DFT results

## Ta3Mo3N4 (space group Cm)
r²SCAN results
net spin moment: 0.0 μB/atom